Simulation summary

LAK ΔSCF on r2SCAN geometries predicts that a Ga atom (neighbours O at 1.76, 1.79 and 1.81 Å; nearest metal Zn at 3.10 Å; 2.25 Å from the defect) at an O vacancy (charge +2; the missing O was bonded to 1 In and 2 Ga; nearest metals Ga at 2.2 Å, In at 2.5 Å, Ga at 2.7 Å, Ga at 3.2 Å and In at 3.7 Å) in a-InGaZnO₄ obtained at a quenching rate of 3 K ps⁻¹ (remark: not checked against measurements; a learned potential made the glass; includes a lasting rearrangement of the glass; without the cell's charged background, about 0.2 eV higher per unit of positive charge) has a core-level Ga 2p binding-energy shift (relative to its element's mean in the defect-free film) of 0.82 eV.
PBEsol ΔSCF on r2SCAN geometries predicts that the point defect Ti_{Ga} in monoclinic gallia (charge +1, on the Ga site with 6 O at 1.94 to 2.08 Å, atom: Ga with 4 O at 1.82 to 1.87 Å, 3.3 Å from the defect) (remark: such values missed their lab check, which had only other elements) has a core-level Ga 2p binding-energy shift (relative to the same site in the perfect crystal) of 0.47 eV and a core-level Ga 2p binding-energy shift (relative to the mean over Ga's sites in the perfect crystal) of 0.54 eV.
HSE06 ΔSCF predicts that a Ga atom (bonded to 1 H at 1.58 Å, 1 O at 1.93 Å and 2 As at 2.41 to 2.44 Å; 0.8 Å into the GaAs from the interface) in a stack of Al₂O₃ on the Ga-terminated (001) face of GaAs (remark: atoms' shifts narrowly missed their lab check; one small model of the interface) has a core-level Ga 2p binding-energy shift (relative to the mean line inside the GaAs) of -0.10 eV.
HSE06 ΔSCF on r2SCAN geometries predicts that a Ga atom (with a share of the trapped electrons; neighbours O at 1.84, 1.89 and 1.91 Å; nearest metal In at 2.70 Å; 1.37 Å from the defect) at an O vacancy holding one H (charge -1; as H on metal; the missing O was bonded to 3 Ga; nearest metals Ga at 1.4 Å, In at 2.1 Å, Zn at 2.4 Å, Ga at 3.3 Å and Ga at 3.4 Å) in amorphous In-Ga-Zn oxide (In:Ga:Zn = 1:3:2) (remark: not checked against measurements; a learned potential made the glass; metals trap two of the electrons, and in HSE06 such forms are almost never as stable as charge +1; without the cell's charged background, about 0.2 eV higher per unit of positive charge) has a core-level Ga 2p binding-energy shift (relative to its element's mean in the defect-free film) of -0.64 eV.